{"compound": "RbLi₂InBr₅Cl", "space_group": "P1, #1", "system": "P = 4 GPa", "method": "DFT-r2SCAN", "calculated minimum direct band gap [eV]": 3.727}
{"compound": "Rb₃BAs₂", "space_group": "C2/c, #15", "system": "P = 3 GPa", "method": "DFT-HSE06", "lowest zone-center optical phonon frequency (negative if imaginary) [cm^-1]": 47.25}
{"compound": "Ba-Ga compound BaGa₆", "space_group": "P4/mmm, #123", "method": "DFT-PBEsol", "lowest zone-center optical phonon frequency (negative if imaginary) [cm^-1]": -30.55}
{"compound": "gallium aluminum nitride (GaAlN₂)", "space_group": "Pmmn, #59", "system": "P = 8 GPa", "method": "DFT-PBEsol", "mean atomic volume [Å³ per atom]": 8.6}